First-principles data

r²SCAN+rVV10 predicts that initially unpassivated iridium (100) surface with oxygen adsorbed to an areal density of 13.6 atoms/nm² (1.18 nm^2 surface supercell) (remark: from a provisional projection) has a mean O-Ir ICOHP for added oxygen bonded to 2 Ir of -4.62 eV and an average covalent bond order ICOBI between O and Ir for newly added O bonded to 2 Ir of 0.60.